{"compound": "InGaZnO4 (amorphous, low density, 5.24 g/cm³)", "system": "Zn atom (bonded to 4 O and 1 H; to 4 O without the defect; 1.90 Å from the defect) at an O vacancy holding one H (charge +1; as H on metal; the missing O was bonded to 2 In, 1 Ga and 1 Zn; nearest metals Ga at 1.8 Å, Zn at 2.0 Å, In at 2.5 Å, In at 3.1 Å and In at 3.7 Å)", "method": "r²SCAN", "remark": "such values missed their lab check; a learned potential made the glass", "⁶⁷Zn C_Q [MHz]": 34.1, "quadrupolar asymmetry parameter ηQ": 0.17}